[PET-OMat-S (machine-learned potential)] tetragonal ZrHfPt (P4/nmm, No. 129): lowest optical phonon at the zone centre (negative if imaginary) = 66.54 cm⁻¹
[HSEsol] orthorhombic Cr2Ni (Fmmm, No. 69): lowest optical phonon at the zone centre (negative if imaginary) = 75.28 cm⁻¹
[PET-OMAD-S (machine-learned potential)] monoclinic GaAl5Sb5As (Cm, No. 8): lowest optical phonon at the zone centre (negative if imaginary) = 49.17 cm⁻¹
[r2SCAN+D4] rock-salt SrO (Fm-3m), -0.8% uniaxial strain along [111]: lowest optical phonon at the zone centre (negative if imaginary) = 218.4 cm⁻¹, mean electronic relative permittivity = 3.522, long-wavelength refractive index (mean over directions) = 1.877, birefringence (extraordinary less ordinary index) = -0.004 [experiment: unstrained SrO (rock-salt, Fm-3m): electronic permittivity 3.2, refractive index 1.87 (at 589 nm)]